Crystal  Space group  Theory  Energy of mixing from SrZrO3 and BaZrO3 in the Pnma structure [meV/atom]
Ba3SrZr4O12  Pm  DFT-PBE  7.473